DFT results

Hg6S5Te (space group C2) by vdW-DF-cx (remark: doubtful: it includes the strain energy of another functional's geometry) -> formation energy -0.14 eV/atom